formula	space group	case	method	result
InGaPSb	P3m1	+2% biaxial strain in the (0001) plane, indexed on the ordered cell	DFT-PBE	unit-cell edge length a 4.359 Å; unit-cell edge length c 7.105 Å
ScInAlN3	P3m1	-	DFT-PBEsol	unit-cell edge length a 3.122 Å; unit-cell edge length c 7.612 Å; density ρ 5.913 g/cm^3; average nearest-neighbour interatomic distance 2.171 Å; shortest interatomic distance d_min 2.108 Å